Compound, Space group, Theory, Calculated least direct gap [eV], expt.
α-MgCl2, R-3m, HSE06, 6.97, band gap = 9.2 eV